DFT results

We ran PBEsol on La3Y2GaSe4 (Cm) and found that its average distance between La and its 6 nearest neighbours is 2.994 Å and its average distance between Y and its 6 nearest neighbours is 2.930 Å.